First-principles data

1. the third transition state in the aqueous cleavage of the Si-O bond of SiF2-O in the ring SiF2O(SiH2O)4 (a cluster model of SiO2) by H3PO4, 3 further explicit waters, etchant at 1 mol/L, associative path; at this point: Si-O breaks: ωB97M-V/SMD//B3LYP-D4 Si–O(leaving group) Wiberg bond index 0.18, charge of the central Si in Knizia's intrinsic atomic orbital scheme 2.02 e, IAO charge on the leaving O -0.87 e
2. second transition state in the aqueous cleavage of the Si-O bond of SiF3-OAs(OH)2 (a cluster model of arsenic-doped oxide) by water (helped by H3PO4), 3 further explicit waters, etchant at 1 mol/L, associative path; at this point: H transfer: ωB97M-V/SMD//B3LYP-D4 Si–O(leaving group) Wiberg bond index 0.68, charge of the central Si in Knizia's intrinsic atomic orbital scheme 2.00 e, IAO charge on the leaving O -0.93 e
3. the second transition state in the aqueous cleavage of the Si-O bond of SiF3-OPO(OH)2 (a cluster model of phosphosilicate glass) by OH⁻, 3 further explicit waters, etchant at 1 mol/L, associative path; at this point: Si-O breaks: ωB97M-V/SMD//B3LYP-D4 Si–O(leaving group) Wiberg bond index 0.12, charge of the central Si in Knizia's intrinsic atomic orbital scheme 2.08 e, IAO charge on the leaving O -1.04 e
4. first intermediate in the aqueous cleavage of the Si-O bond of Si(OH)3-OSiH3 (a cluster model of SiO2) by water (helped by H2PO4⁻), 3 further explicit waters, etchant at 1 mol/L, associative path; at this point: adduct: ωB97M-V/SMD//B3LYP-D4 Si–O(leaving group) Wiberg bond index 0.59, charge of the central Si in Knizia's intrinsic atomic orbital scheme 1.87 e, IAO charge on the leaving O -1.04 e
5. the second intermediate in the aqueous cleavage of the Si-O bond of Si(OH)3-OSi(OH)3 (a cluster model of SiO2) by HF2⁻ with NH4⁺, 3 further explicit waters, etchant at 1 mol/L, its parts already together, associative path; at this point: adduct: ωB97M-V/SMD//B3LYP-D4 Si–O(leaving group) Wiberg bond index 0.39, charge of the central Si in Knizia's intrinsic atomic orbital scheme 1.93 e, IAO charge on the leaving O -0.87 e, Wiberg index of the Si–F bond just formed 0.53
6. second intermediate in the aqueous cleavage of the Si-O bond of Si(OH)3-OAl(OH)2(H2O) (a cluster model of a silicate of Al) by water, 3 further explicit waters, in pure water, associative path; at this point: adduct: ωB97M-V/SMD//B3LYP-D4 Si–O(leaving group) Wiberg bond index 0.35, charge of the central Si in Knizia's intrinsic atomic orbital scheme 1.88 e, IAO charge on the leaving O -0.86 e
7. the third intermediate in the aqueous cleavage of the Si-O bond of SiF3-OSi(CH3)3 (a cluster model of a silylated oxide or low-k film) by OH⁻, 3 further explicit waters, etchant at 1 mol/L, associative path; at this point: adduct: ωB97M-V/SMD//B3LYP-D4 Si–O(leaving group) Wiberg bond index 0.32, charge of the central Si in Knizia's intrinsic atomic orbital scheme 1.94 e, IAO charge on the leaving O -0.82 e
8. the fourth intermediate in the aqueous cleavage of the Si-O bond of SiF3-OSi(NH2)3 (a cluster model of silicon oxynitride) by OH⁻, 3 further explicit waters, etchant at 1 mol/L, associative path; at this point: adduct: ωB97M-V/SMD//B3LYP-D4 Si–O(leaving group) Wiberg bond index 0.52, charge of the central Si in Knizia's intrinsic atomic orbital scheme 1.91 e, IAO charge on the leaving O -1.03 e
9. the first transition state in the aqueous cleavage of the Si-O bond of Si(OH)2-O in the ring Si(OH)2O(SiH2O)3 (a cluster model of SiO2) by HF with H3O⁺, 3 further explicit waters, etchant at 1 mol/L, its parts already together, associative path; at this point: Si-F forms and 3 H transfers: ωB97M-V/SMD//B3LYP-D4 Si–O(leaving group) Wiberg bond index 0.72, charge of the central Si in Knizia's intrinsic atomic orbital scheme 1.92 e, IAO charge on the leaving O -1.01 e, Wiberg bond index of the forming Si–F bond 0.24
10. intermediate in the aqueous cleavage of the Si-O bond of Si(CH2SiH3)(OH)2-OSiH3 (a cluster model of a low-k film or a silane's monolayer) by OH⁻, 3 further explicit waters, etchant at 1 mol/L, associative path; at this point: adduct: ωB97M-V/SMD//B3LYP-D4 Si–O(leaving group) Wiberg bond index 0.52, charge of the central Si in Knizia's intrinsic atomic orbital scheme 1.76 e, IAO charge on the leaving O -1.05 e
11. intermediate formed during Si–O scission of Si(OH)2F-OSiH3 (SiO2 model cluster) by H2F3⁻ in water, 3 further explicit waters, etchant at 1 mol/L, associative path; at this point: adduct: ωB97M-V/SMD//B3LYP-D4 Si–O(leaving group) Wiberg bond index 0.67, charge of the central Si in Knizia's intrinsic atomic orbital scheme 1.95 e, IAO charge on the leaving O -1.03 e
12. the intermediate in the aqueous cleavage of the Si-O bond of Si(OH)3-OB(OH)3⁻ (a cluster model of borosilicate glass) by HF, 3 further explicit waters, etchant at 1 mol/L, associative path; at this point: adduct: ωB97M-V/SMD//B3LYP-D4 Si–O(leaving group) Wiberg bond index 0.39, charge of the central Si in Knizia's intrinsic atomic orbital scheme 1.91 e, IAO charge on the leaving O -0.74 e, Wiberg index of the Si–F bond just formed 0.50